Calculated properties

Calculations on AlB2-type HfB2 (space group P6/mmm) (at 16 GPa) with PBEsol yield a ρλ figure of merit for c-axis transport of 22.63 10⁻¹⁶ Ω m².
Calculations on YNi2P2 (space group #139) with PBEsol yield a ρλ figure of merit for c-axis transport of 12.54 10⁻¹⁶ Ω m².
With PBEsol, we obtain for WNbC (space group #156) (on the lattice of TaNbC) a ρλ figure of merit for c-axis transport of 9.766 10⁻¹⁶ Ω m².
Calculations on Zr2HfCN2 (space group #139) (on the lattice of Ti2HfCN2) with PBEsol yield a ρλ figure of merit for c-axis transport of 9.131 10⁻¹⁶ Ω m².
Calculations on HfVMoC2 (space group R3m) (on the lattice of TiVMoC2) with PBE yield a ρλ figure of merit for c-axis transport of 15.68 10⁻¹⁶ Ω m².